Simulation summary

We ran r2SCAN+rVV10 on a substitutional Ir impurity at the Al site in GaAlSb2 in P-4m2, No. 115 (atomically ordered alloy) and found that its nearest-neighbor Ir-Sb distance (charge state +1) is 2.55 Å and its displacement of Ir from the lattice site in charge state +1 is 0.03 Å.